- NH3* dissociation to NH2* and H* on the Ir(111) surface at a Cp precoverage of 1.9 nm⁻², supercell area of 1.61 nm²: harmonic transition-state theory on r2SCAN+rVV10//rev-vdW-DF2 (remark: the same calculation in rev-vdW-DF2 missed its lab check on clean surfaces' barriers; the layer rearranges into a lower form than its reference; the layer has a lower arrangement that the search missed) base-10 logarithm of the per-site reverse rate constant in s⁻¹ at 300 °C and unit coverages 5.1
- hydroxylated α-Al2O3(1-102) with 4.1 μ1-OH and 4.1 bridging OH per nm², ordered monolayer of the aminosilane C12H29NSi (O-H* + R-SiMe2(NMe2) → O-SiMe2R* + HNMe2, R = octyl): rev-vdW-DF2 (remark: not checked against measurements; a small difference, which magnifies errors) ΔE per added molecule (2.05 → 2.74 molecules/nm², ΔE < 0 favorable) -0.8 eV
- adsorbate-free Ru(0001), band of the scissor of CH2 bonded to N and Ru (mixed with the umbrella of CH3 bonded to N; one mode per cell) at the reacting site after the step NMe2* → MeN=CH2* + H* (earlier: NMe2 is adsorbed alone), 1.0 nm² surface cell: rev-vdW-DF2 (remark: such values missed their lab check in r2SCAN+rVV10; the product may have lower forms) harmonic vibrational frequency 1399 cm-1
- Au (Fm-3m), Li migration by the vacancy mechanism, on Au's site, paired with a vacancy of Au: PBEsol on r2SCAN geometries (remark: not checked against measurements) 3D migration barrier 0.71 eV, E_saddle,max (solute hops) − E_min (solute–vacancy pair) 0.41 eV, solute–vacancy binding enthalpy at 0 K (positive when the pair is bound) -0.02 eV
- ordered Hf0.5Zr0.5O2 (Pc), yttrium–fluorine defect pair (Y_Hf–F_O), polar orthorhombic phase, Hf and Zr in alternate (001) planes, charge +1, spin 1/2, on the O site with 2 Hf and 1 Zr at a mean 2.11 Å, about C1 symmetry, nucleus: Zr with 7 O at 2.09 to 2.26 Å, 2.12 Å from the atom with the most spin: HSE06 (remark: a lower, rearranged state exists) Voronoi spin population of the atom -0.010 electrons, integrated s spin density inside the atomic PAW sphere -0.002 electrons, p contribution to the site's PAW-sphere spin magnetisation -0.001 electrons, d contribution to the site's PAW-sphere spin magnetisation -0.008 electrons
- aluminium nitride, vacancy–calcium defect pair (V_N–Ca_Al), charge +2, atom: Ca with 4 N at 2.21 to 2.86 Å, part of the defect: r2SCAN ΔSCF (remark: such values missed their lab check, which had only other elements) ΔE_B(Ca 2p) relative to Ca_Al (q = -1) 2.84 eV, initial-state term of ΔE_B(Ca 2p) (reference: Ca on the Al site, defect charge -1) 3.05 eV, core-hole screening contribution to the Ca 2p binding-energy shift with respect to substitutional Ca_Al with charge -1 -0.21 eV
- the reaction O3* → O2* + O* on Rh(111) precovered with 4.0 Cl per nm², 1.01 nm² cell: RPBE//rev-vdW-DF2 (remark: a stray imaginary mode, so a lower structure may lie near; any barrier to entering the layer is left out; no saddle was found on the path) maximum energy along the proposed reaction path, relative to the gas-phase reactant -1.31 eV
- gallium monophosphide (F-43m), primary knock-on phosphorus atom, T = 0 K, 144 atoms, CN = 4 (Ga), initial velocity along [0.32 -0.48 1], 26° off the PKA→bonded neighbor vector, impact parameter b = 1.0 Å to Ga 2.1 Å ahead: r2SCAN molecular dynamics greatest distance of the primary recoil atom from its original site for an initial kinetic energy of 29.7 eV 5.09 angstrom, greatest distance of the primary recoil atom from its original site for an initial kinetic energy of 35.7 eV 5.29 angstrom, greatest distance of the primary recoil atom from its original site for an initial kinetic energy of 42.8 eV 8.01 angstrom
- gaseous S3, name: trisulfur: G0W0@ωB97X-D3(BJ)//ωB97X-D3(BJ) electron binding energy of occupied level 1, numbered downward from the highest with degenerate levels taken together 9.9 eV, electron binding energy of occupied level 2, numbered downward from the highest with degenerate levels taken together 10.1 eV, electron binding energy of occupied level 3, numbered downward from the highest with degenerate levels taken together 13.6 eV, electron binding energy of occupied level 4, numbered downward from the highest with degenerate levels taken together 13.9 eV, electron binding energy of occupied level 5, numbered downward from the highest with degenerate levels taken together 14.5 eV, electron binding energy of occupied level 6, numbered downward from the highest with degenerate levels taken together 18.6 eV
- ordered Mg0.5Zn0.5O (Pmc2_1), copper incorporated on the zinc sublattice (Cu_Zn), ordered alloy, elemental reference states for all atomic chemical potentials: rev-vdW-DF2 with HSE06 band edges (remark: not checked against measurements) defect formation energy E^f for a mid-gap Fermi level 2.67 eV, most stable charge state with the Fermi level at midgap 0.00 e
- wolfram (Pm-3n), osmium diffusion via vacancies, substitutional on the W site, paired with V_W: PBEsol on r2SCAN geometries (remark: not checked against measurements) 3D migration barrier 3.46 eV, E_saddle,max (solute hops) − E_min (solute–vacancy pair) 3.46 eV, solute–vacancy binding enthalpy at 0 K (positive when the pair is bound) 0.19 eV
- fluorinated wurtzite ZnO(10-10) slab, 11.9 F per nm², Zr atom (in Cl3Zr; bonded to 3 Cl, and to 2 F and O of the surface) of reacted ZrCl4 (split into Cl3F2Zr (with F2 from the slab, on O and Zn) and Cl (on Zn)), surface concentration Γ = 0.75 nm⁻²: HSE06 ΔSCF on r2SCAN+rVV10 geometries (remark: not checked against measurements; the surface is metastable, as it has a lower form; other products may be lower; less sure, as electrons probably drifted into a level that the hole pulls down; less sure for a transition metal in a compound) Zr 3d5/2 core-level shift with respect to Zr bound to 4 Cl atoms in gaseous ZrCl4 0.35 eV
- non-crystalline In-Ga oxide of metal composition In:Ga = 3:1, O atom (bonded to 3 In and 1 Ga; 2.97 Å from the defect) at an O vacancy holding one H (charge -1; as H on metal; the missing O was bonded to 2 In and 2 Ga; nearest metals Ga at 1.8 Å, In at 2.3 Å, In at 2.6 Å, Ga at 3.4 Å and Ga at 3.5 Å): LAK on r2SCAN geometries (remark: such values missed their lab check; a learned potential made the glass; the structure isn't a minimum in HSE06; it may ionize in a larger cell; metals trap two of the electrons, and in HSE06 such forms are almost never as stable as charge +1; includes a lasting rearrangement of the glass; the sign means little, as η is near 1) C_Q (e²qQ/h) of ¹⁷O -2.92 MHz
- (Y, V) co-doped monoclinic HfO2 (P21/c) with 3.12% Y and 3.12% V on the cation sites, stress-free, Hf30YVO64 SQS supercell, one configuration: LDA (remark: not checked against measurements) relative energy with respect to the ferroelectric Pca2_1 phase -45.9 meV per formula unit
- bixbyite yttrium sesquioxide, chlorine incorporated on the oxygen sublattice (Cl_O), charge -1, spin 1, about C1 symmetry, nucleus: Y with 6 O at 2.23 to 2.38 Å, 3.47 Å from the atom with the most spin: PBEsol on HSE06 geometries Voronoi spin population of the atom 0.113 electrons
- adsorbate-free Co(0001), surface Co atom (bonded to H and 9 Co, and to C of the adsorbate; 0.1 Å above the adsorbate-free surface's top heavy atom) beside intact adsorbed AlMe2Cl, surface concentration Γ = 1.19 nm⁻²: RPBE ΔSCF on r2SCAN+rVV10 geometries (remark: its lab check passed, but had no case like this; partly dissociated, with a bond stretched by over 18%; its calibration, in a metal, may not carry over; at best metastable, as a reacted form is lower; about the mean of a spin-split line) E_B(Co 2p3/2) (E_F = 0, calibrated to one experimental line) 778.16 eV